First-principles data

* amorphous ternary oxide containing indium and zinc in a mole ratio of 1 to 1, metal atom (of those within 4 Å) whose 1s level changes most at interstitial H (charge +1): HSE06 ΔSCF on r²SCAN geometries (remark: not checked against measurements; a learned potential made the glass; some sites aren't minima in HSE06; some sites include a lasting rearrangement of the glass) 1-standard-deviation spread of the Zn 2p XPS chemical shift over the 14 sites at which that atom is zinc 0.33 eV
* amorphous ternary oxide containing indium and zinc in a mole ratio of 1 to 3, nearest metal to an H on metal at an O vacancy holding two H (charge +2): r²SCAN ΔSCF (remark: not checked against measurements; a learned potential made the glass) 1-standard-deviation spread of the Zn 2p XPS chemical shift over the 5 sites at which that atom is zinc 0.27 eV
* amorphous ternary oxide containing gallium and zinc in a mole ratio of 1 to 1, random atom, defectless: LAK ΔSCF on r²SCAN geometries (remark: not checked against measurements; a learned potential made the glass) intersite spread in the chemical shift of the Zn 2p photoelectron binding energy (1σ, 16 sites) 0.42 eV, ΔE$_{B}$(Zn 2p) relative to the Zn average in the defect-free film (mean of the 11 sites coordinated to 4 O) 0.11 eV, ΔE$_{B}$(Zn 2p) relative to the Zn average in the defect-free film (mean of the 3 sites coordinated to 5 O) -0.15 eV